First-principles data

We ran optPBE-vdW on the (100) surface of LuHOSe in P21/m (5.1 Å film) and found that its CBM depth below vacuum is 3.1 eV.
We ran HSE06 on Br6 Na3 V1(100) in C2, #5 (10.1 Å thick film) (remark: doubtful: this k-mesh is coarse for a metal) and found that its CBM depth below vacuum is 5.3 eV.
When Au1 Br3 K1(100) in C2/m, #12 (10.8 Å thick film) is calculated with r2SCAN, the CBM depth below vacuum is 5.0 eV.
When a 2D sheet of Cl2 Cr1 O2 Tl1 in Pmm2, #25 (layer number N = 1) is calculated with vdW-DF2 (remark: doubtful), the CBM depth below vacuum is 6.7 eV.
We ran r2SCAN on Ga2 Ge2 O7(010) in P21/c, #14 (4.9 Å thick film) and found that its CBM depth below vacuum is 5.3 eV.
When a sheet of Te2As2Se in R-3m (3 layers) is calculated with r²SCAN+D3(BJ), the CBM depth below vacuum is 4.1 eV.
We ran PBEsol on P1 S4 Sb1(110) in C2221, #20 (5.4 Å thick film) and found that its CBM depth below vacuum is 3.8 eV.
When Pb1 S2(001) in Pa-3, #205 (10.3 Å thick film) is calculated with HSE06, the CBM depth below vacuum is 2.9 eV.
We ran PBEsol on orthorhombic AgAlO2(100) (10.7 Å thick film) and found that its CBM depth below vacuum is 4.9 eV.
We ran r2SCAN on Ag2 S5 Sr2 Zr1(010) in C2/m, #12 (3.9 Å thick film) and found that its CBM depth below vacuum is 2.9 eV.
We ran r²SCAN+D3(BJ)-ATM on Ca1 F6 He2 Zr1(110) in Fm-3m, #225 (12.1 Å thick film) and found that its CBM depth below vacuum is 2.8 eV.
We ran r2SCAN on a 2D sheet of In1 Nb1 O3 in R-3, #148 (2 ML) and found that its CBM depth below vacuum is 3.4 eV.